DFT results

r2SCAN run on B13C2 [R-3m], Ga substituting for B (next to 5 B and 1 C), 1 in 52 finished: lattice constant a = 5.705 Å, lattice constant c = 12.17 Å, mean distance from the doped site to its 6 nearest neighbours = 2.073 Å, change in volume per atom = 2.211 %
PBEsol run on Co3Mn2Si [Cmmm] finished: lattice constant a = 3.948 Å, lattice constant b = 11.91 Å, lattice constant c = 5.566 Å, density = 7.986 g/cm³, mean distance to the nearest neighbour = 2.391 Å, shortest distance between two atoms = 2.363 Å
r2SCAN run on AlGaNSb [Cc] finished: lattice constant a = 7.501 Å, lattice constant b = 7.494 Å, lattice constant c = 6.283 Å
r2SCAN+rVV10 run on PdTeO3 [P2_1/m], hydrogen dopant on an oxygen site (H_O) (3-fold site), substituted fraction x = 1/18 finished: lattice constant a = 3.899 Å, lattice constant b = 6.167 Å, lattice constant c = 6.386 Å, mean distance from the doped site to its 3 nearest neighbours = 1.873 Å, change in volume per atom = -0.801 %
r2SCAN run on IrTaBa [P4/nmm] finished: lattice constant a = 4.550 Å, lattice constant c = 8.047 Å, density = 10.18 g/cm³, mean distance to the nearest neighbour = 2.911 Å, mean distance from Ba to its 14 nearest neighbours = 3.786 Å
r2SCAN+D3(BJ) run on MoW2NbS8 [P1], bismuth dopant on a tungsten site (Bi_W) (site 1 of 2), substituted fraction x = 1/6 finished: lattice constant a = 3.279 Å, lattice constant b = 7.150 Å, lattice constant c = 9.760 Å, mean distance from the doped site to its 6 nearest neighbours = 2.685 Å, change in volume per atom = 4.466 %
PBEsol run on PtCa2As2, (001) surface slab, thickness ≈ 10 Å, indices referred to the ordered cell finished: lattice constant a = 4.327 Å, lattice constant b = 10.55 Å, mean distance to the nearest neighbour = 2.696 Å, height between the outermost atoms = 7.796 Å
PBEsol run on Cs4KH5, (11-20) film, about 9 Å thick (on the ordered crystal's own axes) finished: lattice constant a = 7.486 Å, lattice constant b = 17.98 Å, height between the outermost atoms = 6.671 Å
r2SCAN run on Y8PTe4Se3 [R-3m] finished: lattice constant a = 8.352 Å, lattice constant c = 21.05 Å
r2SCAN run on InAgMg2Te4 [I-42m], gallium dopant on an indium site (Ga_In), substituted fraction x = 1/4 finished: lattice constant a = 6.499 Å, lattice constant c = 12.70 Å, mean distance from the doped site to its 4 nearest neighbours = 2.652 Å, change in volume per atom = -1.273 %
r2SCAN run on Co12Mo2WTi [P-6m2] finished: lattice constant a = 5.047 Å, lattice constant c = 8.094 Å
r2SCAN run on khatyrkite (CuAl2), iridium dopant on a copper site (Ir_Cu), Ir doping level: 25% finished: lattice constant a = 6.014 Å, lattice constant c = 4.895 Å, mean distance from the doped site to its 10 nearest neighbours = 2.544 Å, change in volume per atom = 2.461 %